{"compound": "SbSeCl", "space_group": "C2/m", "system": "sheet, 4 layers", "method": "HISS", "calculated energy gap [eV]": 1.9}
{"compound": "(110) Cu2 Li1 Si1 surface", "space_group": "Fm-3m", "system": "thickness t = 4.0 Å", "method": "HSE12s", "calculated energy gap [eV]": 0.0}
{"compound": "(100) Al5 Pd2 Zr1 surface", "space_group": "I4/mmm", "system": "thickness t = 4.1 Å", "method": "HSE06", "calculated energy gap [eV]": 0.0}
{"compound": "ordered SnS₀.₅Se₁.₅", "space_group": "Pmn2₁", "system": "2D slab, 1L", "method": "HSE06+D3", "calculated energy gap [eV]": 1.6}
{"compound": "(010) Cd4 Hg1 S3 Te2 surface", "space_group": "Cm", "system": "thickness t = 6.5 Å", "method": "HSE06", "calculated energy gap [eV]": 2.3}
{"compound": "(001) Pd2 Ti1 surface", "space_group": "I4/mmm", "system": "thickness t = 17.2 Å", "method": "r²SCAN", "calculated energy gap [eV]": 0.0}
{"compound": "(110) Al5 Co4 Mn1 surface", "space_group": "P4/mmm", "system": "thickness t = 4.0 Å", "method": "HSE06", "calculated energy gap [eV]": 0.0}
{"compound": "magnesium monoxide (MgO)", "space_group": "P6₃mc", "system": "(10-10) slab, thickness t = 11.3 Å", "method": "HSE06", "calculated energy gap [eV]": 3.4, "measured": "bulk MgO (Fm-3m): band gap = 7.7 eV (approximate)"}
{"compound": "ordered In₀.₂₅Ga₀.₇₅As", "space_group": "Pm-3m", "method": "HSE06", "calculated energy gap [eV]": 0.0, "measured": "In0.25Ga0.75As (alloy, F-43m): band gap = 1.18 eV (film, strained on GaAs, optical measurement)"}
{"compound": "nickel(II) metavanadate (NiV₂O₆)", "space_group": "Amm2", "system": "(010) slab, thickness t = 8.0 Å", "method": "HSEsol", "calculated energy gap [eV]": 1.8}
{"compound": "tetragonal tungstia", "space_group": "P4/nmm", "method": "vdW-DF3-opt1", "calculated energy gap [eV]": 0.6, "measured": "WO3 (P21/c): band gap = 2.6 eV (n-type)"}
{"compound": "CaCu2Al3", "space_group": "P6/mmm", "method": "SCAN", "calculated energy gap [eV]": 0.0}
{"compound": "(110) Al4 Co1 Rh5 surface", "space_group": "P4/mmm", "system": "thickness t = 4.2 Å", "method": "HSE06", "calculated energy gap [eV]": 0.0}
{"compound": "(11-20) C1 Mo1 Ti1 surface", "space_group": "R3m", "system": "thickness t = 9.1 Å", "method": "HISS", "calculated energy gap [eV]": 0.0}
{"compound": "Al1 La2 Pt1", "space_group": "R3m", "method": "LDA", "calculated energy gap [eV]": 0.0}
{"compound": "Na2TlAs", "space_group": "P21/m", "system": "(010) surface, 4.5 Å film", "method": "HISS+SOC", "calculated energy gap [eV]": 1.1}
{"compound": "Ca1 Co1 H6 Li1", "system": "(110) thin film, approx. thickness 9 Å, Cl instead of the outermost H", "method": "PBEsol", "calculated energy gap [eV]": 0.0}
{"compound": "C2 N3 Zr5", "space_group": "I4/mmm", "method": "SOGGA", "calculated energy gap [eV]": 0.0}
{"compound": "Ge3 Ir7 Ni1 Sn1", "space_group": "Cm", "method": "HSEsol", "calculated energy gap [eV]": 0.0}
{"compound": "Ba1 Bi2 O4", "space_group": "C2/m", "method": "r²SCANh", "calculated energy gap [eV]": 3.7}
{"compound": "(0001) ordered W₀.₆Mo₀.₄ surface", "space_group": "R-3m", "system": "thickness t = 9.1 Å", "method": "MS-PBEl", "calculated energy gap [eV]": 0.0}
{"compound": "(001) As1 Sc2 surface", "space_group": "P4/nmm", "system": "thickness t = 22.3 Å", "method": "HSE06", "calculated energy gap [eV]": 0.0}
{"compound": "(10-11) Cu7 Nb6 surface", "space_group": "R-3m", "system": "thickness t = 8.4 Å", "method": "HSE06", "calculated energy gap [eV]": 0.0}
{"compound": "(101) Hf5 Mn1 Sb2 surface", "space_group": "I4/mcm", "system": "thickness t = 4.9 Å", "method": "PBEsol", "calculated energy gap [eV]": 0.0}
{"compound": "(100) Pt1 V7 surface", "space_group": "I4/mmm", "system": "thickness t = 10.5 Å", "method": "TASK", "calculated energy gap [eV]": 0.0}
{"compound": "Hf1 Se2 Te2 Zr1", "space_group": "Cm", "method": "r²SCAN+D3(BJ)", "calculated energy gap [eV]": 0.0}
{"compound": "Co6 Fe1 Ga5", "space_group": "Cmmm", "method": "HSE06", "calculated energy gap [eV]": 0.0}
{"compound": "BaMg2Sn2", "space_group": "P4/nmm", "system": "(100) surface, 4.9 Å film", "method": "BEEF-vdW", "calculated energy gap [eV]": 0.0}
{"compound": "Mn3Rh", "system": "(111) film, about 8 Å thick", "method": "rVV10", "calculated energy gap [eV]": 0.0}
{"compound": "(100) Ag1 Al1 Cd2 Se4 surface", "space_group": "I-42m", "system": "thickness t = 6.0 Å", "method": "HSE06", "calculated energy gap [eV]": 2.1}
{"compound": "In1 La6 Pb2", "space_group": "P-62m", "method": "HSE06", "calculated energy gap [eV]": 0.0}
{"compound": "(311) L12 TiPt₃ surface", "system": "thickness t = 7.1 Å", "method": "mTASK", "calculated energy gap [eV]": 0.0}